crystal; space group; theory; remark; E_form [eV atom⁻¹]
Fe2TlS2; I4/mmm; r²SCAN; -; -0.28
NbVBr6; No. 225; GGA-PBEsol; -; -0.80
Ga5N2AsSb2; I-4m2; HSE; doubtful: it includes the strain energy of another functional's geometry; 0.03
Rh8Cu; I4/mmm; WC; doubtful: it includes the strain energy of another functional's geometry; 0.06